DFT results

Compound	Symmetry	Case	measured	Functional	Theoretical minimum direct band gap [eV]
Cd4S2SeTe	No. 8	-3% biaxial strain in the (001) plane	-	HSE06@PBE	1.051
MgBaS2	No. 166	-	-	HSE06@PBE	3.561
TiSiO4	No. 5	+1.5% biaxial strain in the (001) plane	-	HSEsol	5.356
Sn3S4Se2	No. 164	+1.5% biaxial strain in the (0001) plane, other dimensions held	-	B3LYP	2.164
NaBiSeTe	P3m1	-	-	MS2	0.762
PbCdSSe	R3m	+3% biaxial strain in the (0001) plane, other dimensions held	-	PBE0	2.134
Sb2Se5	P21/c	-	-	B3LYP	2.086
CuAu-I ordered GaInAs2	-	+1.5% biaxial strain in the (001) plane	Ga0.5In0.5As (alloy, F-43m): band gap = 0.72 eV (polycrystal, 300 K, direct, n = 5e16 to 2.5e18 cm-3, photoconductivity)	HSE06	0.283
Ga5AlSb6	P31m	-	-	SCAN	0.176
zinc-blende SiGe	-	-	-	HSE06	2.171
AlGaN2	P3m1	-	-	SCAN	3.469
zinc-blende GaP	F-43m	-	smallest direct gap = 2.78 eV (zincblende, 300 K)	HSE06@PBE	2.803
Ba2HfZrO6	P4/mmm	-	-	LDA	3.405
MgLaLuO4	I4mm	at 1.5 GPa	-	PBEsol	2.923
Pt2Sn2S7Se	No. 156	-1.5% biaxial strain in the (0001) plane	-	PBE+D3(BJ)	1.351
Ge2PBr	-	atomically thin sheet	-	PBEsol	1.240